N1 O2 Ti1 Y1 (P63/mmc, no. 194)
functional: r2SCAN+rVV10
density: 4.87 g/cm³
cohesive energy: 7.02 eV/atom

B1 In2 Pd6 (P4/mmm, no. 123)
functional: DFT (r2SCAN)
energy of formation: -0.47 eV per atom

Bi1 Ca1 La1 (I4/mmm, no. 139)
functional: DFT-PBEsol
logarithmic mean energy of the phonons that couple: 9.3 meV
product of λ and the phonons' mean square energy: 30 meV²

Ca1 O5 Zn4 (I-4, no. 82)
functional: DFT (r2SCAN)
mean electron mass: 0.29 electron masses

H4 Na1 Pd1 (Cmmm, no. 65)
functional: r2SCAN+rVV10
energy of formation: -0.07 eV per atom

Bi1 F6 O1 Ta1 (Pnma, no. 62)
functional: DFT (r2SCAN)
density: 6.76 g/cm³
energy above competing phases: 28 meV/atom
cohesive energy: 5.07 eV/atom

Ag1 Br1 (P4/nmm, no. 129)
functional: vdW-DF-cx
calculated least direct gap: 1.26 eV
measured: Ag1 Br1 (phase not stated): smallest direct gap 4.44 eV (4.2 K, exciton peak plus binding energy, optical absorption)

Ba1 H1 Na2 Sb1 (P4/mmm, no. 123)
functional: r2SCAN+rVV10
net moment: 0.00 μB per atom